First-principles data

Hf3PtS8, neutral S vacancy (site 4 of 4) in a sheet, 36-atom cell, from the pure elements / r2SCAN meta-GGA / formation energy 1.91 eV
MnZrO3 in #161, neutral He at an interstitial site, supercell size: 40 atoms, reference: pure elements / r2SCAN meta-GGA / formation energy 1.06 eV